Calculated properties

crystal; space group; case; method; surface formation energy [J m-2]
In2GaAlP4; Cm; (010) surface, 4.0 Å film; PET-MAD-S 1.6 (machine-learned potential); 0.7
monoclinic Al5GaAs6; C2/m; (100) slab, 20.0 Å thick film; SevenNet-0 (machine-learned potential); 0.2
orthorhombic Cd3SSeTe; Imm2; (100) slab, 8.9 Å thick film; MACE-MPA-0 (machine-learned potential); 0.2
L12 FePd3; -; (111) slab, 8.8 Å thick film; PBEsol; 1.7